DFT results

Within PBEsol, Sb substituting for P (3-fold site) in In3B2P2As3 (Cm) (1 in 6) (remark: doubtful: it relaxed to a cell whose proportions differ from the given one's by over 8%) is found to have a mean density of states in a window of roughly ±0.4 eV centred on E_F of 0.073 states/eV per atom. MgIn2VO6 (#146) was studied in PBEsol, where its mean density of states in a window of roughly ±0.4 eV centred on E_F equals 0.347 states/eV per atom, its near-E_F spin polarization equals 97.37 % and its maximum site-projected spin moment equals 0.819 Bohr magnetons. Within SOGGA11, an Ag-for-Pd substitution (site 1 of 3) in Ca2Pd4ZnGe3 (#115) (1 in every 16 substituted) is found to have a mean density of states in a window of roughly ±0.4 eV centred on E_F of 0.496 states/eV per atom. Within LDA, Sc3Cu4Ge4 (Immm) is found to have a mean density of states in a window of roughly ±0.4 eV centred on E_F of 0.272 states/eV per atom. Within PBEsol, ordered BaTeSe0.5S1.5 (#38) is found to have a mean density of states in a window of roughly ±0.4 eV centred on E_F of 0.197 states/eV per atom and a formation energy referenced to the P4mm phases of BaTeSe2 and BaTeS2 of 6.313 meV per atom. A neutral Se vacancy in La3PSe2 (#164) (supercell size: 24 atoms) was studied in r²SCAN, where its mean density of states in a window of roughly ±0.4 eV centred on E_F equals 0.546 states/eV per atom. Ti4MnAu3 (#123) was studied in AM05, where its mean density of states in a window of roughly ±0.4 eV centred on E_F equals 0.990 states/eV per atom and its maximum site-projected spin moment equals 0.000 Bohr magnetons. Within PBEsol, a Hf-for-Sc substitution in ScCo3B2 (#191) (1 in every 6 substituted) is found to have a mean density of states in a window of roughly ±0.4 eV centred on E_F of 0.578 states/eV per atom. A neutral Ba vacancy in BaAgIn6 (#123) (supercell size: 32 atoms) was studied in r2SCAN+SOC, where its mean density of states in a window of roughly ±0.4 eV centred on E_F equals 0.332 states/eV per atom. fcc VH2 was studied in TPSS, where its mean density of states in a window of roughly ±0.4 eV centred on E_F equals 0.536 states/eV per atom. Within BEEF-vdW, Pt substituting for Ni (11-fold site) in MnNi5P (P4/mmm) (1 in 20) is found to have a mean density of states in a window of roughly ±0.4 eV centred on E_F of 0.611 states/eV per atom, a near-E_F spin polarization of 27.51 %, a total magnetic moment per cell of 17.14 Bohr magnetons and a maximum site-projected spin moment of 3.510 Bohr magnetons. Au substituting for Mg (4-fold site) in Mg6YAg4 (P-6m2) (1 in 18) was studied in SCAN, where its mean density of states in a window of roughly ±0.4 eV centred on E_F equals 0.394 states/eV per atom.